First-principles data

PBEsol run on Ni9Ge (P4/m) finished: theoretical density = 9.42 g/cm^3, E_compound − E_competing phases = 28 meV/atom, Fermi-level density of states = 1.59 per eV per atom
r2SCAN run on Ti3W2B4C3 (P-6m2) finished: rigidity modulus = 242.7 GPa, Young modulus = 571 GPa
r2SCAN+rVV10 run on B5AsN4 (P1) finished: calculated E_g = 0.00 eV
r2SCAN run on In2B3 (Immm) finished: V/N = 15.3 Å3/atom
r2SCAN, by a search for non-collinear orders run on Nb2V5O10 (P-1) finished: total magnetization from a noncollinear calculation = 0.00 μB per formula unit
r2SCAN run on WTiN2 (P4/mmm) finished: density of W d states at the Fermi level = 0.94 per eV per W atom
r2SCAN+rVV10 run on Pd2CuRb2S4 (Fmmm) finished: spin-spiral energy gain over the lowest collinear state = 0.0 meV per magnetic atom, spin rotation per unit length along the spiral propagation direction = 0 ° per nm, angular deviation δθ from collinearity for the nearest twisted spin pair in the magnetic spiral = 0.00 degrees
PBE0 run on CoCa2O4 (Fddd) finished: total magnetic moment per atom = 0.00 μB per atom